DFT results

Within DFT (r2SCAN), the neutral C vacancy in Zr₃Ta₂C₅ [R-3m] is found to have an energy of a vacancy of the most electronegative element of 0.91 eV and a change of the net moment by a vacancy of 0.00 μB.
Within DFT (r2SCAN), a neutral B vacancy in Ru2B3 [P63/mmc] is found to have an energy of a vacancy of the most electronegative element of 0.71 eV and a change of the net moment by a vacancy of 0.00 μB.
Within DFT (r2SCAN), the neutral C vacancy in Ti₂TaC₃ [Pnma] is found to have an energy of a vacancy of the most electronegative element of 0.57 eV and a change of the net moment by a vacancy of 0.00 μB.
Within DFT (r2SCAN), the neutral Cl vacancy in ordered K₀.₅Na₀.₅Cl [R-3m] is found to have an energy of a vacancy of the most electronegative element of 4.92 eV and a change of the net moment by a vacancy of 1 μB.
Within r²SCAN+U, the neutral O vacancy in spinel Ni₂GeO₄ is found to have an energy of a vacancy of the most electronegative element of 4.36 eV and a change of the net moment by a vacancy of 0.00 μB.